hydroxylated monoclinic (-111) HfO2 with surface densities of 2.3 × 10¹⁴ cm⁻² terminal OH, 2.3 × 10¹⁴ cm⁻² bridging OH and 2.3 × 10¹⁴ cm⁻² H2O, Cl atom (bonded to Si, and to Hf of the surface; accepting an H bond from O) of intact adsorbed SiMe3Cl, surface concentration Γ = 0.76 nm⁻²; PBEsol ΔSCF on r²SCAN+rVV10 geometries (remark: not checked against measurements); Cl 2p3/2 binding energy minus that of Cl bonded to Si in gaseous SiMe3Cl -0.40 eV